When a neutral Te-on-Se antisite (site 3 of 3) in Mo4S3Se3Te2 [Pm] (24-atom cell) is calculated with r2SCAN+D3(BJ), the mean outward shift of the defect site's first shell of neighbours is 0.046 Å and the largest shift of a host atom is 0.063 Å.

We ran DFT-PBE on a neutral As vacancy (site 2 of 4) in Ga2Al3As4Sb [Cm] (30-atom cell) and found that its mean outward shift of the defect site's first shell of neighbours is -0.313 Å and its largest shift of a host atom is 0.567 Å.

When a neutral aluminum-on-gallium antisite (site 3 of 5) in Ga5AlN6 [No. 8] (cell size N_atoms = 24) is calculated with DFT-PBEsol, the mean outward shift of the defect site's first shell of neighbours is -0.042 Å and the largest shift of a host atom is 0.046 Å.

When a neutral titanium vacancy in antiferrodistortive SrTiO3 (cell size N_atoms = 40) is calculated with DFT-PBEsol, the mean outward shift of the defect site's first shell of neighbours is 0.092 Å and the largest shift of a host atom is 0.170 Å.

We ran PBE+D3(BJ) on a neutral niobium vacancy (next to 6 Se) in Nb2W2S3Se5 [No. 156] (cell size N_atoms = 36) and found that its mean outward shift of the defect site's first shell of neighbours is -0.093 Å and its largest shift of a host atom is 0.115 Å.

When a neutral yttrium vacancy (site 1 of 2) in Sc2Y2AlN5 [No. 160] (cell size N_atoms = 30) is calculated with DFT-PBEsol, the mean outward shift of the defect site's first shell of neighbours is 0.163 Å and the largest shift of a host atom is 0.171 Å.

When a neutral selenium vacancy in CuInSSe [No. 25] (cell size N_atoms = 32) is calculated with DFT-PBEsol, the mean outward shift of the defect site's first shell of neighbours is 0.025 Å and the largest shift of a host atom is 0.532 Å.

When a neutral aluminum vacancy (site 5 of 6) in Al6PAs2Sb3 [No. 6] (cell size N_atoms = 48) is calculated with DFT-PBEsol, the mean outward shift of the defect site's first shell of neighbours is -0.372 Å and the largest shift of a host atom is 0.593 Å.